CdWF6 (space group C2/m) by r2SCAN+U+rVV10 -> calculated band gap 2.2 eV